Computed values

According to DFT (r2SCAN), hexagonal Zr₆NiGa₂ (P-62m) has an enthalpy of formation of -0.4 eV per atom.